r²SCAN on HSE06 geometries run on wurtzite AlN in P63mc, B on Al's site next to Y on Al's site, charge -1, spin 1/2, about Cs symmetry, nucleus: N with 4 Al at 1.85 to 1.89 Å, 2.98 Å from the atom with the most spin (remark: in a test radical the isotropic part was over 25% off the all-electron value) finished: ¹⁴N isotropic hyperfine coupling constant = 22.2 MHz, axial part b of the ¹⁴N hyperfine interaction (A∥ = a_iso + 2b) = 1.99 MHz